| Formula | Symmetry | System | Theory | Remark | Static ε_r |
|---|---|---|---|---|---|
| NaZn₂GaO₄ | I4̄2m, no. 121 | (110)-plane biaxial strain: -1% | GGA-PBEsol | - | 8.0 |
| Ti₄Pt₄In₂BiSb | I4̄, no. 82 | +1.5% [110] uniaxial strain | r²SCAN | doubtful | 26.2 |